First-principles data

GGA-PBEsol predicts that tetragonal Hf<sub>2</sub>VGe<sub>2</sub> in P4/mbm (remark: without LO-TO splitting) has a highest zone-center phonon frequency of 291 cm⁻¹.